Simulation summary

DFT (PBEsol) predicts that lead incorporated on the germanium sublattice in zinc-blende GeSi (ordered structure, neutral charge state) has a Pb self-force constant (same in all directions) of 10.7 eV/Å². RPBE gives Ag at the Σ11 (332) symmetric tilt grain boundary about [1-10] in bcc Mo (Γ = 1/0.93 atoms/nm²) (remark: the same calculation in r2SCAN missed its lab check) an E_seg at the most favorable segregation site, relative to a substitutional site in bulk Mo (negative if bound) of -0.86 eV. LAK on r2SCAN geometries gives an O atom (bonded to 1 Ga and 2 Zn; to 2 Ga and 2 Zn without the defect; 3.28 Å from the defect) at interstitial H (charge +1; as a hydroxyl; nearest metals Zn at 2.5 Å, Zn at 2.5 Å, In at 2.8 Å, Zn at 3.4 Å and In at 3.5 Å) in reduced-density amorphous InGaZnO4 (ρ = 5.53 g cm⁻³) (remark: such values missed their lab check; a learned potential made the glass) a ¹⁷O C_Q of 3.12 MHz. HSE06 (partly with r2SCAN force constants) + T-matrix and Boltzmann transport predicts that arsenic incorporated on the aluminum sublattice in corundum (aluminium oxide) (off-centre As configuration, q = -2, n_def = 1 × 10^20 cm^-3, phonon–electron scattering omitted, directional avg.) (remark: the same calculation in r2SCAN missed its lab check on dopants that give free carriers) has a phonon thermal conductivity at 300 K with the defect's mass mismatch but unchanged force constants of 32.1 W/(m·K).